First-principles data

compound  symmetry  system  method  remark  E_surf [J/m2]
Li3BrI2  Imm2  (100) facet, thickness t = 10.9 Å  optB86b-vdW  doubtful: it includes the strain energy of another functional's geometry  0.26
V-Cu-Ga compound V2CuGa  P21/m  (010) facet, thickness t = 4.7 Å  r2SCAN  -  2.11
gallium vanadium oxide Ga2V2O7  C2/m  (110) facet, thickness t = 14.6 Å  HSE06  doubtful: it includes the strain energy of another functional's geometry  0.42
Zr-Zn-Ga compound Zr5Zn4Ga  P4/mmm  (110) facet, thickness t = 4.4 Å  HSE06  doubtful: it includes the strain energy of another functional's geometry  1.65
RhPdNiAl  F-43m  (110) surface, 8.4 Å film  r2SCAN  doubtful: it includes the strain energy of another functional's geometry  1.82
Ca-Mg-Zn compound CaMg3Zn  P21/m  (010) facet, thickness t = 8.5 Å  r2SCAN+D3(BJ)  doubtful: it includes the strain energy of another functional's geometry  0.90
Sc-Ru-Ga compound ScRu2Ga2  P4/mbm  (100) facet, thickness t = 10.6 Å  r2SCAN+SOC  doubtful: it includes the strain energy of another functional's geometry  2.21
KScSe2  R3m  (11-20) surface, 17.7 Å film  PBEsol  -  0.53
lanthanum yttrium sulfide LaYS2  R-3m  (11-20) facet, thickness t = 5.9 Å  r2SCAN  -  1.10
tantalum zinc nitride Ta3Zn2N  P4132  (001) facet, thickness t = 5.2 Å  SevenNet-0 (machine-learned potential)  -  2.15
Sc-Pd-Ni compound Sc3PdNi2  P4/mmm  (110) facet, thickness t = 9.0 Å  PET-OMat-S (machine-learned potential)  -  1.12
yttrium cobalt germanide YCoGe2  Cmcm  (001) facet, thickness t = 4.1 Å  PBEsol  -  1.36
palladium silver telluride Pd3AgTe  P21/m  (010) facet, thickness t = 4.7 Å  WC  doubtful: it includes the strain energy of another functional's geometry  1.03
Sc-Ni-Zn compound Sc3NiZn2  Cmmm  (010) facet, thickness t = 13.7 Å  HSE06  doubtful: it includes the strain energy of another functional's geometry  1.43
Ba-Pd-Au compound BaPd2Au  R-3m  (10-10) facet, thickness t = 5.3 Å  PET-OMat-S (machine-learned potential)  -  0.84
HfCoAl  P-62m  (10-10) surface, 11.8 Å film  LDA  doubtful: it includes the strain energy of another functional's geometry  2.67
Ce4N2Se3  C2/c  (110) facet, thickness t = 7.8 Å  PBEsol  -  0.92
Cr-Co compound Cr8Co  I4/mmm  (100) facet, thickness t = 8.4 Å  MEAM (force field)  -  2.15
InAl4N2P3  R3m  (11-20) facet, thickness t = 3.6 Å  r2SCAN+rVV10  -  0.70
Ca-Y-Pt compound CaYPt2  P4/mmm  (110) facet, thickness t = 4.9 Å  HSE06  doubtful: it includes the strain energy of another functional's geometry  0.89
Fe-Ni compound Fe3Ni  R-3m  (0001) facet, thickness t = 6.5 Å  r2SCAN+rVV10  -  2.99
D4 AgSbTe2  -  (110) facet, thickness t = 6.0 Å  LDA  doubtful: it includes the strain energy of another functional's geometry  0.36
Hf-Pt-Pd-Cu compound HfPtPdCu  I-4m2  (100) facet, thickness t = 5.9 Å  r2SCAN  -  2.22
Sr-Au-Ag compound SrAu2Ag2  I4/mmm  (100) facet, thickness t = 8.3 Å  optB88-vdW  doubtful: it includes the strain energy of another functional's geometry  0.99